Simulation summary

PET-MAD-S 1.6 (machine-learned potential) gives B6P (boron subphosphide) (R-3m, #166) (15 GPa) a volume of 8.1 Å³/atom.